Computed values

- amorphous In-Zn-O with In:Zn = 1:2, Zn atom (bonded to 4 O; 3.20 Å from the defect) at an O vacancy with one H 3.9 Å away (charge -1; as H on metal; the missing O was bonded to 1 In and 3 Zn; the metals nearest to the vacant site are In at 1.7 Å, Zn at 1.8 Å, In at 2.4 Å, In at 2.5 Å and Zn at 3.2 Å): LAK on r2SCAN geometries (remark: such values missed their lab check; a learned potential made the glass; it may ionize in a larger cell; metals trap two of the electrons, and in HSE06 such forms are almost never as stable as charge +1; includes a lasting rearrangement of the glass) nuclear quadrupole coupling constant C_Q of ⁶⁷Zn -20.9 MHz
- amorphous In-Zn-O with In:Zn = 1:5, Zn atom (bonded to 5 O; 2.56 Å from the defect) at interstitial H (charge +1; as a hydroxyl; nearest metals Zn at 2.2 Å, Zn at 2.4 Å, Zn at 2.5 Å, Zn at 2.6 Å and Zn at 3.0 Å): LAK on r2SCAN geometries (remark: such values missed their lab check; a learned potential made the glass; includes a lasting rearrangement of the glass) nuclear quadrupole coupling constant C_Q of ⁶⁷Zn 9.4 MHz